[MACE-MPA-0 (machine-learned potential)] CrNiP (space group P6̄2m, no. 189), V_{P}× center (3-fold site), 27-atom cell, from the pure elements: formation energy = 2.89 eV
[DFT-r2SCAN] zinc-blende CdSe (space group F-43m): hole mass (harmonic mean over directions) = 0.232 m_e [lab value: CdSe (P63mc): hole mass = 0.6 m_e]
[DFT-r2SCAN] VSe2H, neutral Se vacancy in a sheet, 48-atom cell: height between the outermost atoms = 3.375 Å, mean outward shift of the defect site's first shell of neighbours = -0.308 Å, largest shift of a host atom = 0.668 Å
[PET-OMat-S (machine-learned potential)] CaYAuAg(110) (space group F4̄3m, no. 216), 7.6 Å film: surface energy = 0.67 J/m²
[DFT-PBEsol] DyFe₄Cu₃O₁₂ (space group Im3̄, no. 204): density of states within about 0.4 eV of the Fermi level = 0.819 states/eV per atom, spin polarisation near the Fermi level = -51.03 %, largest spin moment on one atom = 4.881 μB
[r²SCAN+rVV10] Au₇Bi (space group Fm3̄m, no. 225), V_{Au}× center (next to 10 Au and 2 Bi), 32-atom cell, Au-rich: formation energy = 0.18 eV
[DFT-PBEsol] ordered Sc₀.₁Ga₀.₁Al₀.₈N (space group Cm, no. 8) (remark: doubtful: it relaxed to a cell whose proportions differ from the given one's by over 8%): hole mass (harmonic mean over directions) = 2.695 m_e, energy of mixing from GaAl4N5 and ScAl4N5 in the Imm2 structure = 3.946 meV/atom
[DFT-r2SCAN] brookite TiO₂(010), 4.6 Å film: mean distance to the nearest neighbour = 1.826 Å, distance between the film's outermost nuclei = 3.939 Å, shortest distance between two atoms = 1.810 Å